Calculated properties

Heusler Co2ZrSn (Fm-3m) by r2SCAN => modulus of the Co atomic spin moment with SO coupling 1.25 μ_B, modulus of the Zr atomic spin moment with SO coupling 0.18 μ_B, spin contribution to the total magnetic moment with SOC 2.00 μB per formula unit